Simulation summary

Cd3O2Cl2 [P21/c] / SevenNet-0 (machine-learned potential) / atomic volume: 19.5 A^3/atom